Computed values

At the PBE+D3(BJ) level, an isolated sheet of ZrSnS2Se2 in Pm, no. 6 (2 layers) shows an electronic DOS in a window of about ±0.2 eV centered on the Fermi energy of 0.173 states/eV per atom.